Calculated properties

Formula, Space group, System, Theory, Remark, Atomic spin population (Voronoi partitioning) [electrons]
4H-silicon carbide, "P6₃mc, hexagonal", "nearest-neighbor As_Si–Cl_C pair, 4H polytype, charge -1, spin 1/2, on the hexagonal site of C and the hexagonal site of Si, about C1 symmetry, nucleus: Si with 4 C at 1.88 to 1.89 Å, 2.67 Å from the atom with the most spin", DD-PBE0 on HSE06 geometries, -, 0.057
monoclinic hafnium oxide, -, "nearest-neighbor Zr_Hf–V_O pair, charge -1, spin 1/2, on the O site with 4 Hf at a mean 2.20 Å, about C1 symmetry, nucleus: Hf with 6 O at 2.02 to 2.28 Å, 3.28 Å from the atom with the most spin", r²SCAN on HSE06 geometries, -, 0.063
diamond cubic silicon, "Fd-3m, cubic", "nearest-neighbor Pt_Si–Liᵢ pair, charge 0, spin 1/2, about C1 symmetry, nucleus: Si with 3 Si at 2.35 to 2.38 Å, 1 Pt at 2.36 Å and 1 Li at 2.67 Å, 2.36 Å from the atom with the most spin", r²SCAN on HSE06 geometries, the ground state is unsure, 0.170